{"compound": "C2 Si2 Ta1 V3", "space_group": "#156", "system": "lattice fixed to that of TaV₃Ga₂C₂", "method": "r²SCAN", "density of states within about 0.2 eV of the Fermi level [states/eV per atom]": 0.695}